Simulation summary

ZrTaNbSi6 in P2, #3 | PET-OMAD-S (machine-learned potential) | lowest optical-branch frequency at the BZ center (negative for an imaginary mode): 117.4 cm⁻¹
Hf5W in P4/mmm, #123 | DFT-HSE06 | lowest optical-branch frequency at the BZ center (negative for an imaginary mode): 61.73 cm⁻¹
Cu2CaGeS2Te2 in Fmm2 | SevenNet-l3i5 (machine-learned potential) | lowest optical-branch frequency at the BZ center (negative for an imaginary mode): 36.27 cm⁻¹
Pb2MgCrO6 in I4/m, #87 | DFT-PBEsol | lowest optical-branch frequency at the BZ center (negative for an imaginary mode): -78.59 cm⁻¹
Cd4HgS3Se2 in Imm2, #44 | DFT-r2SCAN | lowest optical-branch frequency at the BZ center (negative for an imaginary mode): 25.27 cm⁻¹ | κl,avg (300 K): 1.971 W/(m·K) | mean phonon thermal conductivity κph at 300 K, excluding phonon-isotope scattering: 1.987 W/(m·K)
metacinnabar (HgS), -1% [001] uniaxial strain | PET-MAD-S 1.6+D3(BJ) (machine-learned potential) | lowest optical-branch frequency at the BZ center (negative for an imaginary mode): 154.9 cm⁻¹
LiZnSbO4 in I-4 | DFT-HSE06 | lowest optical-branch frequency at the BZ center (negative for an imaginary mode): 154.5 cm⁻¹
LuIrF6 in R-3, #148 | BLYP | lowest optical-branch frequency at the BZ center (negative for an imaginary mode): 113.9 cm⁻¹
CaSnTe2 in R-3m, #166 | DFT-PBEsol | lowest optical-branch frequency at the BZ center (negative for an imaginary mode): 69.89 cm⁻¹
BaLuO6I in P312, #149, ε_biax = +1% in the (0001) plane | MACE-MPA-0 (machine-learned potential) | lowest optical-branch frequency at the BZ center (negative for an imaginary mode): 77.86 cm⁻¹
LaAuSe2 in C2/m, #12 | DFT-r2SCAN | lowest optical-branch frequency at the BZ center (negative for an imaginary mode): 42.83 cm⁻¹ | average electronic part of the relative permittivity: 6.983 | static refractive index n(0) averaged over directions: 2.643
Na2SiSO6 in R3, #146 | DFT-r2SCAN | lowest optical-branch frequency at the BZ center (negative for an imaginary mode): 213.3 cm⁻¹ | average electronic part of the relative permittivity: 2.836 | static refractive index n(0) averaged over directions: 1.684 | double refraction (ne − no): -0.135